Task: estimate the transition-state theory on ωB97M-V//r2SCAN+rVV10 result for bis(acetylacetonato)dicarbonylruthenium adsorbed on OH-terminated amorphous Al₂O₃ (7.2 OH nm⁻²) (cell footprint 2.22 nm²) (remark: not checked against measurements; one patch of a glass that a learned potential made; the slab has a lower form).
Answer: Arrhenius E_des for intact molecular desorption at 250 °C 1.45 eV, base-10 logarithm of the rate constant for desorption of the intact molecule in s⁻¹ at 150 °C 3.7, base-10 logarithm of the rate constant for desorption of the intact molecule in s⁻¹ at 250 °C 7.0, base-10 logarithm of the rate constant for desorption of the intact molecule in s⁻¹ at 350 °C 9.3 and base-10 logarithm of the rate constant for desorption of the intact molecule in s⁻¹ at 450 °C 10.9

Task: estimate the transition-state theory on r2SCAN+rVV10 result for WOCl4 adsorbed on a full inhibitor layer of butanethiol (bound by BuSH → C4H9S* + ½ H2; 5.6 per nm²), less one molecule per cell, on bare TiN(100) (1.78 nm² cell) (remark: not checked against measurements; it binds more strongly between the inhibitors; rates may be too high at low temperature; the adsorbed precursor is ionized, so this holds only at about one per cell; the reference layer relaxed to a lower form; with estimated vibrations).
Answer: Arrhenius E_des for intact molecular desorption at 400 °C 0.82 eV, log10 of the pre-exponential factor for molecular desorption in s⁻¹ at 400 °C 16.7, base-10 logarithm of the rate constant for desorption of the intact molecule in s⁻¹ at 250 °C 8.8, base-10 logarithm of the rate constant for desorption of the intact molecule in s⁻¹ at 400 °C 10.6 and base-10 logarithm of the rate constant for desorption of the intact molecule in s⁻¹ at 550 °C 11.7